Computed values

Within r2SCAN+SOC, neutral H at an interstitial site in Rb<sub>3</sub>As<sub>2</sub> [C2/c, No. 15] (simulation box of 30 atoms) is found to have a density of states within about 0.4 eV of the Fermi energy of 0.731 states/eV per atom.